Computed values

| Compound | Space group | Case | Method | CIELAB yellow-blue coordinate b* | C*_ab | Solar absorption efficiency of a flat surface [%] | Luminous transmittance in daylight (10 nm film) [%] | Width of the energy window where the principal components of Re ε differ in sign [eV] | Reflectance difference between polarizations at 633 nm [points] |
|---|---|---|---|---|---|---|---|---|---|
| fluorite-type CoSi₂ | Fm3̄m, #225 | wavelength: 633, thickness: 10 | DFT (PBEsol) | -15 | 15 | 43 | 50 | 0.00 | 0 |